## unsupported 8-cation-layer HfO₂ (112) slab cleaved from the tetragonal P42/nmc phase, indexed on a 3.6 × 3.6 × 5.2 Å cell, with 3 × (O replaced by NH) on each face per 36 Å² cell
r2SCAN+rVV10 results
remark: not checked against measurements
mean bond length of N bound to 4 cations (inside the film): 2.15 Å
mean Bader charge of N bound to 4 cations (inside the film): -1.69 e

## a free-standing (111) film of 5 cation layers cut from monoclinic (P21/c) Hf0.5Zr0.5O2, Hf and Zr in alternate planes, with 4 × (O replaced by NH) on each face per 49 Å² cell
r2SCAN+rVV10 results
remark: not checked against measurements; sensitive to the arrangement of H
average M–N_4c bond length at the higher-vacuum-level surface: 2.14 Å
mean Bader charge on N atoms coordinated to 4 cations on the higher-vacuum-level face: -1.70 e
average bond length of 3-fold cation-coordinated NH at the termination with the higher vacuum level: 2.27 Å
mean q_Bader of NH bound to 3 cations (face with higher E_vac): -1.26 e
average bond length of 2-fold cation-coordinated NH₂ at the termination with the higher vacuum level: 2.33 Å
mean q_Bader of NH₂ bound to 2 cations (face with higher E_vac): -0.66 e

## free-standing (100) slab of monoclinic (P21/c) ZrO₂ with 6 cation layers, with 1 × (3 O replaced by 2 N) on each face per 28 Å² cell
r2SCAN+rVV10 results
remark: not checked against measurements
⟨M–N⟩ bond length of 4-coordinated surface N atoms: 2.12 Å
Bader partial charge averaged over surface nitrogen atoms bridging 4 cations: -1.66 e
⟨M–O⟩ bond length of 2-coordinated surface O atoms: 2.03 Å
Bader partial charge averaged over surface oxygen atoms bridging 2 cations: -1.29 e
⟨M–O⟩ bond length of 4-coordinated surface O atoms: 2.23 Å
Bader partial charge averaged over surface oxygen atoms bridging 4 cations: -1.40 e

## a free-standing (0001) film of 7 cation layers cut from wurtzite (P63mc) GaN, bare
r2SCAN+rVV10 results
remark: not checked against measurements
avg. N bond length (N CN = 4, positive polar face): 1.96 Å
mean Bader charge qB of μ_4-N at the surface on the positive side of the polarization: -1.59 e

## unsupported (0001) nanosheet of 3 cation layers taken from the wurtzite polymorph of AlN (P6_3mc), 2×2 cell, with 3 × (OH⁻ added on the positive face and H⁺ added on the negative face) per 33 Å² cell
r2SCAN+rVV10 results
remark: not checked against measurements
avg. N bond length (N CN = 4, positive polar face): 1.90 Å
mean Bader charge qB of μ_4-N at the surface on the positive side of the polarization: -2.37 e
average bond length of NH coordinated to 3 cations on the positively polarized surface: 2.01 Å
mean q_Bader of NH bound to 3 cations (P+ surface): -1.57 e
average bond length of NH₂ coordinated to 2 cations on the positively polarized surface: 2.02 Å
mean q_Bader of NH₂ bound to 2 cations (P+ surface): -0.82 e